Computed values

We ran DFT-HSE06 on As substituting for Si in Ag3SiTe4 in I-42m (1 in 5) and found that its average DOS within approximately ±0.4 eV of the Fermi level is 0.451 states/eV per atom. When zirconium-site lithium (Li_Zr) in tetragonal ZrS in P4/nmm, tetragonal (doped with 6.25% lithium) is calculated with r2SCAN+SOC, the average DOS within approximately ±0.4 eV of the Fermi level is 0.511 states/eV per atom. When tetragonal BaAg2F12 in P-4m2, tetragonal is calculated with vdW-DF-cx, the volume is 15.7 Å^3/atom. When monoclinic Cs2OsO2F4 in C2/m, monoclinic is calculated with HSEsol+SOC, the calculated minimum direct energy gap is 3.183 eV. We ran DFT-PBEsol on orthorhombic VNiGe in Pnma, orthorhombic and found that its volume is 12.6 Å^3/atom. When Cr2Pd3Pt5 in Pm is calculated with vdW-DF2 (remark: not the ground state), the average DOS within approximately ±0.4 eV of the Fermi level is 1.252 states/eV per atom, the electron spin polarization in an energy window around EF is 35.56 % and the max. atomic spin moment ms is 2.939 Bohr magnetons. When a tetragonal Cu2NiAsS4(100) slab in I-42m, tetragonal (t_film = 5.2 Å) is calculated with PBEsol+DMFT, the max. long-lived d moment (PM state) is 0.304 Bohr magnetons, the largest instantaneous d-shell magnetic moment is 1.049 Bohr magnetons and the m*/m_band is 1.482. When an orthorhombic CaCu2In(001) slab in Pmma, orthorhombic (t_film = 7.2 Å) is calculated with DFT-HSE06, the calculated Eg is 0.00 eV.